Simulation summary

Within HSE06 on r2SCAN geometries, an In atom (bonded to 5 O; 2.63 Å from the defect) at interstitial H (charge -1; as H on metal; nearest metals Ga at 1.6 Å, Ga at 2.0 Å, In at 2.6 Å, Zn at 3.5 Å and Zn at 3.5 Å) in amorphous InGaZnO4 (cooled at 270 K/ps) (remark: such values missed their lab check, which had only other elements; a learned potential made the glass; usually not the lowest form at this charge) is found to have a ¹¹⁵In C_Q of 225 MHz.